Simulation summary

| formula | space group | case | theory | remark | result | experimental value |
|---|---|---|---|---|---|---|
| Ca4GeSeS4 | P21/m | - | DFT-HSE06 | - | theoretical band-gap energy 1.07 eV | - |
| Cs2GeCl4 (310) | C2/m | - | r2SCAN+rVV10 | - | γ_surf 0.22 J/m² | - |
| CuMg2AlSe4 | I-42m | - | r2SCANh | - | net magnetization 0.00 μB per atom | - |
| Ti3Co2Au2 | I4/mmm | - | DFT-r2SCAN | - | volume per atom 15.0 Å^3/atom | - |
| Ce3Si6N11 | P4bm | - | DFT-r2SCAN | - | net magnetization 0.15 μB per atom | - |
| NbReO6 | P-1 | - | r2SCAN+rVV10 | - | theoretical band-gap energy 1.07 eV | - |
| Cd2Ta2O7 | Fd-3m | - | PBE0 | - | PBE0 band gap 4.36 eV | band gap 3.35 eV |
| Sc3AlO6 | Ia-3 | - | DFT-HSE06 | - | theoretical band-gap energy 4.80 eV | - |
| Ir4Ge3Sb6Se3 | R-3 | (02-21) surface | DFT-r2SCAN | on (02−21), next to Ir, at a higher saddle than the lowest, with the bond at 1.06 Å | TS energy for H2 bond scission calculated with the r2SCAN meta-GGA -0.68 eV | - |
| Ba5Ru2O9(O2) | C2/c | - | DFT-HSE06 | - | theoretical band-gap energy 2.72 eV | - |
| RuBe5 | F-43m | - | DFT-r2SCAN | - | mass per unit volume 4.63 g/cm^3; decomposition energy (negative if stable) 93 meV per atom; crystal binding energy relative to isolated atoms 4.43 eV atom⁻¹; density of states at the Fermi energy 0.52 per eV per atom | - |
| K2BeSiS4 | Fddd | - | DFT-r2SCAN | - | net magnetization 0.00 μB per atom | - |
| Sc3Mo2Tl2B8 | P-6m2 | - | DFT-r2SCAN | - | net magnetization 0.00 μB per atom | - |
| Zn2Ga2O5 | R3m | - | DFT-HSE06 | - | theoretical band-gap energy 2.98 eV | - |
| Ca2RhH6 | Fm-3m | (210) surface | DFT-r2SCAN | - | vacuum work function 2.69 eV | - |
| FeCo4Ge (001) | Cmme | - | DFT-r2SCAN | - | γ_surf 1.30 J/m² | - |
| Zn47Cr15Sn2N64 | Cm | - | DFT-r2SCAN | - | mass per unit volume 5.66 g/cm^3; decomposition energy (negative if stable) 17 meV per atom; crystal binding energy relative to isolated atoms 3.64 eV atom⁻¹ | - |
| Pd5Sb3 (40-1) | C2/c | - | DFT-r2SCAN | perhaps lowered by a distortion | γ_surf 0.70 J/m² | - |
| Sm3NiAlO7 | P63 | - | DFT-HSE06 | 4f levels left out | theoretical band-gap energy 4.69 eV | - |
| Ni2Pt2Zn3Ge (110) | P4/mmm | spin polarisation off | DFT-r2SCAN | - | vacuum work function 4.75 eV | - |
| Mg2NiO4 (010) | Cmmm | spin polarisation off | DFT-r2SCAN | - | γ_surf 1.32 J/m² | - |
| Na6SeS5 | P31m | - | DFT-HSE06 | - | theoretical direct band gap 2.59 eV; theoretical band gap with SOC 1.59 eV | - |
| Ba26YO26N | I4mm | - | r2SCAN0 | - | net magnetization 0.00 μB per atom | - |
| BaNdCdPSe2 | Cmcm | - | DFT-r2SCAN | 4f levels left out | theoretical direct band gap 1.10 eV | - |